{"compound": "CH4* dissociation to CH3* + H* on Ni-terminated δ-Ni2Si(100) (cell axes ordered b < a < c)", "method": "rev-vdW-DF2", "C-H distance in the transition state (breaking bond) [Å]": 1.71, "magnitude of the transition state's imaginary frequency (rigid slab) [cm-1]": 832, "net Bader charge on the adsorbate in the transition state [e]": -0.16, "zero-point correction to the forward barrier [eV]": -0.13}
{"compound": "protonolysis reaction MoCl5 + (CH3)2NNH2 → Mo(CH3N(CH3)NH)Cl4 + HCl in the gas phase", "method": "ωB97X-D3(BJ)", "reaction entropy at 298 K and 1 bar [J/(mol K)]": -29.2, "zero-point contribution to the reaction enthalpy [kJ/mol]": -12.0}
{"compound": "hydrogenated amorphous silicon carbonitride (SiCN:H) with 39% H (modelled as Si36N22C28H54)", "system": "reaction Si-C + HBr → Si-Br + H-C of one molecule with one Si-C bond, at one 1.87 Å bond picked as typical, with the attacked Si bonded to 1 N and 3 C, and the leaving C to 2 H and 2 Si at angles of 105°, 113° and 117° to the bond", "method": "r2SCAN+rVV10", "remark": "not checked against measurements; the glass is a bond-switching model", "energy of the molecule beside the bond before it reacts (relative to the free gas and the empty glass) [eV]": -0.44}
{"compound": "LaZn2", "space_group": "Imma", "system": "r2SCAN structure, axes a < c < b", "method": "r2SCAN + Boltzmann transport with a constant relaxation time", "remark": "this method missed its lab check on Hall coefficients for a constant mean free path", "ordinary weak-field Hall coefficient at 295 K (negative if electron-like) (field along a) [×10⁻¹⁰ m³/C]": 0.399, "ordinary weak-field Hall coefficient at 295 K (negative if electron-like) (field along b) [×10⁻¹⁰ m³/C]": -2.00, "ordinary weak-field Hall coefficient at 295 K (negative if electron-like) (field along c) [×10⁻¹⁰ m³/C]": 3.39, "ordinary weak-field Hall coefficient at 295 K (negative if electron-like) (averaged over directions) [×10⁻¹⁰ m³/C]": 0.598}
{"compound": "gaseous CrBr4", "system": "name: chromium tetrabromide", "method": "B2GP-PLYP-D3(BJ)//ωB97X-D3(BJ)", "remark": "not checked against measurements; spin-contaminated", "vertical electron affinity [eV]": 3.02, "adiabatic electron affinity [eV]": 3.62}
{"compound": "one Ni atom on free-standing monolayer 1H-MoSe2 with O in place of one Se of the upper face", "method": "r2SCAN+rVV10", "remark": "this method missed its lab check; the path crosses beside the opening", "energy relative to the free atom (at the transition state for passing through) [eV]": -1.57, "energy relative to bulk Ni (at the transition state for passing through) [eV]": 3.27, "energy relative to an adatom on the pristine sheet (at the transition state for passing through) [eV]": 1.27}
{"compound": "4-layer hexagonal (4H) form of SrTiO3", "system": "stress-free, space group Cmc21", "method": "HSE06 on r2SCAN+rVV10 geometries", "remark": "not checked against measurements; the 4H hexagonal cell's phonons weren't tested", "calculated band gap [eV]": 3.9}
{"compound": "otherwise H-terminated Si(001)-(2×1)", "system": "reaction SiHCl3(g) → SiHCl2* + Cl* (dissociative adsorption; SiHCl2 goes to the C atom and Cl to the Si atom) at the two atoms of one dimer (bare Si and bare C), 2.36 nm² slab cell", "method": "transition-state theory on ωB97M-V//r2SCAN+rVV10", "remark": "r2SCAN+rVV10 missed its lab check on barriers", "log10 of the rate of crossing the barrier in s⁻¹ (from the gas at 1 Torr, per free site, 400 °C)": 2.9, "log10 of the rate of crossing the barrier in s⁻¹ (from the gas at 1 Torr, per free site, 600 °C)": 2.6, "log10 of the rate of crossing the barrier in s⁻¹ (from the gas at 1 Torr, per free site, 800 °C)": 2.4, "log10 of the rate of crossing the barrier in s⁻¹ (from the gas at 1 Torr, per free site, 1000 °C)": 2.4, "log10 of the rate constant of crossing the barrier in s⁻¹ (from the adsorbed state, 400 °C)": 10.4, "log10 of the rate constant of crossing the barrier in s⁻¹ (from the adsorbed state, 600 °C)": 10.7}
{"compound": "gaseous PbOCl2", "system": "name: dichlorooxolead", "method": "PBE0-D3(BJ)//ωB97X-D3(BJ)", "remark": "not checked against measurements", "vertical ionization energy [eV]": 10.14, "adiabatic ionization energy [eV]": 9.78, "vertical electron affinity [eV]": 2.53, "adiabatic electron affinity [eV]": 4.00}
{"compound": "non-crystalline In-Ga oxide of metal composition In:Ga = 3:1", "system": "In atom (bonded to 5 O; to 6 O without the defect; 3.83 Å from the defect) at interstitial H (charge -1; as H on metal; nearest metals In at 1.9 Å, In at 2.0 Å, Ga at 2.8 Å, Ga at 3.2 Å and In at 3.4 Å)", "method": "LAK on r2SCAN geometries", "remark": "such values missed their lab check, which had only other elements; a learned potential made the glass; usually not the lowest form at this charge", "quadrupole coupling C_Q of ¹¹⁵In [MHz]": 130}
{"compound": "2×1-reconstructed Si(100) with both atoms of each dimer terminated by one H apiece", "system": "Si2H6 adsorbed, lateral cell area: 1.18 nm²", "method": "r2SCAN+rVV10", "remark": "not checked against measurements", "molecular adsorption energy (negative if bound) [eV]": -0.34}
{"compound": "single Ir atom on free-standing ML 1H-MoTe2 with one empty Te column", "method": "HSE06+rVV10 on r2SCAN+rVV10 geometries", "remark": "not checked against measurements; leaving the opening costs more", "barrier to pass through the sheet from where it lands [eV]": 0.12}
{"compound": "a-SiO2 slab with 4.1 surface OH per nm²", "system": "dimethylbis(methylcyclopentadienyl)hafnium adsorbed on a full inhibitor layer of acetic acid (bound by AcOH + OH* → C2H3O2* + H2O; 3.4 per nm²), lateral cell area: 1.45 nm²", "method": "transition-state theory on ωB97M-V//r2SCAN+rVV10", "remark": "not checked against measurements; one patch of a glass that a learned potential made; the slab has a lower form; with estimated vibrations", "Arrhenius activation energy of molecular desorption (250 °C) [eV]": 0.87, "log10 of the rate constant of molecular desorption in s⁻¹ (150 °C)": 8.0, "log10 of the rate constant of molecular desorption in s⁻¹ (250 °C)": 10.0, "log10 of the rate constant of molecular desorption in s⁻¹ (350 °C)": 11.3}
{"compound": "Mo(110)-(2×1) with 0.5 ML of O in threefold hollow sites", "system": "F atom (bonded to 3 Mo of the surface) of adsorbed atomic F, θ = 0.89 nm⁻²", "method": "r2SCAN ΔSCF on r2SCAN+rVV10 geometries", "remark": "not checked against measurements", "core-level F 1s binding-energy shift (relative to F bonded to H in gaseous HF, after adding the adsorbate-free surface's work function) [eV]": -4.86, "initial-state part of the F 1s shift (relative to F bonded to H in gaseous HF, after adding the adsorbate-free surface's work function) [eV]": 0.80, "final-state (screening) part of the F 1s shift (relative to F bonded to H in gaseous HF, after adding the adsorbate-free surface's work function) [eV]": -5.66}
{"compound": "B2 RhZn", "method": "RPBE + Boltzmann transport with electron-phonon scattering", "remark": "the same calculation in r2SCAN missed its lab check on Hall coefficients for a constant mean free path", "ordinary weak-field Hall coefficient at 295 K (negative if electron-like) [×10⁻¹⁰ m³/C]": 1.65, "phonon-limited Hall mobility at 295 K [cm²/(V s)]": 29}
{"compound": "alpha-Al2O3", "space_group": "R-3c", "system": "Si migration by the vacancy mechanism, path: the lowest for long-range travel within one plane, on Al's site, paired with a vacancy of Al, charge -2", "method": "DFT-HSE06", "remark": "not checked against measurements", "lowest principal value of the saddle's elastic dipole less the ground state's orientation average (positive if it expands the crystal) [eV]": -2.0, "middle principal value of the saddle's elastic dipole less the ground state's orientation average (positive if it expands the crystal) [eV]": 10.1, "highest principal value of the saddle's elastic dipole less the ground state's orientation average (positive if it expands the crystal) [eV]": 13.5}
{"compound": "indium monophosphide", "system": "interstitial P (P_i), charge +2, spin 1/2, about C3v symmetry, nucleus: P with 1 P at 2.34 Å and 4 In at 2.63 to 2.75 Å, 2.34 Å from the atom with the most spin, mean of 3 alike", "method": "r2SCAN on HSE06 geometries", "remark": "this charge is never the stable one; the isotropic part lacks core polarization", "isotropic ³¹P hyperfine coupling a [MHz]": 79.0, "axial ³¹P hyperfine coupling b (A∥ = a + 2b) [MHz]": 24.2}
{"compound": "N2/RuAl(110), clean surface", "system": "molecularly adsorbed at 1.00 per nm²", "method": "r2SCAN+rVV10", "deformation energy of the surface [eV]": 0.09, "deformation energy of the adsorbate [eV]": 0.03, "interaction energy of the deformed adsorbate and surface [eV]": -1.11, "nonlocal dispersion term of the adsorption energy [eV]": -0.13, "zero-point energy change on adsorption [eV]": 0.06, "highest harmonic wavenumber of the adsorbate [cm-1]": 2205}
{"compound": "HfO2/Ge(001)", "system": "model's 72 Ge atoms bonded to four Ge in the Ge in a stack", "method": "PBEsol on HSE06 geometries", "remark": "atoms' shifts narrowly missed their lab check; one small model of the interface", "mean initial-state Ge 2p binding-energy shift (relative to the mean line inside the Ge) [eV]": -0.03, "lowest initial-state Ge 2p binding-energy shift (relative to the mean line inside the Ge) [eV]": -0.24, "highest initial-state Ge 2p binding-energy shift (relative to the mean line inside the Ge) [eV]": 0.21}
{"compound": "aqueous conversion of [TiCl(OH)3(H2O)2] (distorted octahedral, singlet) to [TiCl(OH)3] (tetrahedral, singlet)", "system": "equation balanced using liquid H2O", "method": "PBE0-D3(BJ)/SMD//B3LYP-D4 with no outer waters", "remark": "not checked against measurements", "standard Gibbs energy change at 25 °C [kJ/mol]": -8.8}
{"compound": "sinoite (disilicon dinitride oxide)", "system": "vacancy-O pair (VSi–ON), q = -3", "method": "DFT-r2SCAN", "remark": "such values missed their lab check; the frozen core may make Si's shifts 10 to 20% too large", "initial-state Si 2p binding-energy shift from the perfect crystal (one atom 3.8 Å from the defect's centre) [eV]": -2.50, "initial-state Si 2p binding-energy shift from the perfect crystal (one atom 4.2 Å from the defect's centre) [eV]": -2.62, "initial-state Si 2p binding-energy shift from the perfect crystal (one atom 4.3 Å from the defect's centre) [eV]": -2.68}
{"compound": "In-atom interstitial in amorphous SiCN:H film material with hydrogen concentration of 39 at.%", "system": "defect charge +3, EF at mid-gap, mean over cells (lowest-energy site in each)", "method": "HSE06 on r2SCAN geometries", "remark": "not checked against measurements; the glass is a bond-switching model", "solution energy (against a free In atom) [eV]": 4.02}
{"compound": "cubic gallium monoarsenide", "space_group": "F-43m", "system": "As-site Te in the core of the 30° As-core Shockley partial, Burgers vector 1/6⟨112⟩, line along ⟨110⟩, glide plane (111), core structure: glide set, with its core atoms paired along the line, one defect per 16.0 Å of line", "method": "HSE06 on r2SCAN geometries", "remark": "not checked against measurements; includes the potential of a charged line, which depends on the cell", "transition level above the bulk valence band (+1/-1, at the core) [eV]": 0.50}
{"compound": "gaseous NbCl4", "system": "10 Pa in N2 carrier gas at 100 Pa", "method": "unimolecular rate theory on ωB97M-V//PBE0-D3(BJ)", "remark": "this method missed its lab check on main-group rates", "log10 of an upper bound on the total one-step unimolecular decomposition rate in s⁻¹ (100 °C)": -38.2, "log10 of an upper bound on the total one-step unimolecular decomposition rate in s⁻¹ (200 °C)": -26.7, "log10 of an upper bound on the total one-step unimolecular decomposition rate in s⁻¹ (300 °C)": -19.4, "log10 of an upper bound on the total one-step unimolecular decomposition rate in s⁻¹ (400 °C)": -14.4}